* interface between CoAl(110) and Sr-ended SrHfO₃(101): r²SCAN+rVV10 interlayer distance at the interface 2.38 Å
* interface between RuAl(110) and LaAlO₃(11−20): r²SCAN+rVV10 interlayer distance at the interface 1.61 Å
* V(110) on MgO(001) (rock salt structure): r²SCAN+rVV10 interlayer distance at the interface 2.32 Å
* interface between Ta(110) and corundum-type Al₂O₃(01−12): r²SCAN+rVV10 interlayer distance at the interface 2.05 Å